Calculated properties

According to DFT-r2SCAN, NbMoPt2 (#6) (+2% biaxial strain in the (001) plane) has a lattice constant a of 5.753 Å, a cell length b of 4.646 Å, a unit cell dimension c of 5.594 Å, a theoretical density of 14.93 g/cm³, a mean NN distance of 2.751 Å and a smallest first-neighbour distance of niobium of 2.688 Å.

According to DFT-PBEsol, a free-standing 2D crystal of Sn3PbS2Se2 has a lattice constant a of 8.311 Å, a cell length b of 8.571 Å, a mean NN distance of 2.657 Å, a thickness d from the bottommost to the topmost atom of 2.838 Å, a smallest first-neighbour distance of lead of 2.672 Å and a largest Pb–ligand distance in the first coordination shell of 3.047 Å.

In experiments on unstrained PbTiO3 (P4mm), the density is 7.78 g/cm³ (ceramic). In experiments on unstrained PbTiO3 (tetragonal perovskite, P4mm), a = 3.902, c = 4.156 Å (single crystal, 298 K, neutron diffraction). According to DFT-PBE, tetragonal PbTiO3 (#99) (-0.8% uniaxial strain along [001]) has a lattice constant a of 3.848 Å, a unit cell dimension c of 4.723 Å, a theoretical density of 7.198 g/cm³, a mean NN distance of 1.994 Å, a smallest first-neighbour distance of titanium of 1.748 Å and a largest Ti–ligand distance in the first coordination shell of 1.748 Å.

In experiments on unstrained Li2CuO2 (Immm), the density is 3.68 g/cm³ (single crystal, X-ray diffraction). According to DFT (LDA), Li2CuO2 (#15) (-1% uniaxial strain along [100]) has a lattice constant a of 4.661 Å, a cell length b of 8.995 Å, a unit cell dimension c of 4.647 Å, a theoretical density of 3.809 g/cm³, a mean NN distance of 1.862 Å and a smallest first-neighbour distance of copper of 1.814 Å.

According to DFT-PBE, SnSiO4 (#173) (-2% biaxial strain in the (0001) plane) has a lattice constant a of 5.277 Å, a unit cell dimension c of 9.530 Å, a theoretical density of 3.046 g/cm³, a mean NN distance of 1.687 Å, a smallest first-neighbour distance of oxygen of 1.626 Å and a largest O–ligand distance in the first coordination shell of 1.649 Å.

According to rev-vdW-DF2, Sn2Si3C4Ge (R3m) has a lattice constant a of 3.186 Å, a unit cell dimension c of 50.61 Å, a theoretical density of 4.952 g/cm³ and a mean NN distance of 2.024 Å.

According to DFT-PBEsol, TaVH (#8) (-1% biaxial strain in the (001) plane) has a lattice constant a of 4.552 Å, a cell length b of 3.185 Å, a unit cell dimension c of 4.558 Å, a theoretical density of 11.70 g/cm³, a mean NN distance of 1.824 Å and a smallest first-neighbour distance of hydrogen of 1.772 Å.

According to DFT-PBEsol, Li2Fe2PAs (#99) (+3% biaxial strain in the (110) plane) has a lattice constant a of 3.743 Å, a unit cell dimension c of 6.165 Å, a theoretical density of 4.452 g/cm³, a mean NN distance of 2.398 Å, a smallest first-neighbour distance of lithium of 2.706 Å and a largest Li–ligand distance in the first coordination shell of 2.856 Å.